Calculated properties

At the DFT-r2SCAN level, an O vacancy in amorphous In-Hf-Zn oxide (In:Hf:Zn = 3:1:2) (remark: a learned potential made the glass; not checked against measurements; the RPA puts such levels lower in energy; some of its traps are shallow in r2SCAN, and may ionise in a larger cell; leaves out sites that trap nothing; at some sites another trap is over 1 eV lower) shows a standard deviation over sites of the transition level (+2/0) of 0.51 eV, a standard deviation over sites of the transition level (+2/0, after any downhill hop at each charge) of 0.44 eV and a standard deviation over sites of the transition level (+2/0, with both charges kept at one site) of 0.38 eV.

According to HSE06 on r²SCAN geometries, an In atom (neighbours O at 2.01, 2.04, 2.09 and 2.19 Å; nearest metal In at 3.25 Å; 2.42 Å from the defect) at an O vacancy (charge +2; the missing O was bonded to 3 In; nearest metals In at 2.3 Å, In at 2.4 Å, In at 2.4 Å, In at 3.2 Å and In at 3.5 Å) in amorphous In-Zn-O with In:Zn = 5:1 (remark: such values missed their lab check, which had only other elements; a learned potential made the glass) has a quadrupole coupling C_Q of ¹¹⁵In of 347 MHz and a field-gradient asymmetry η of 0.78.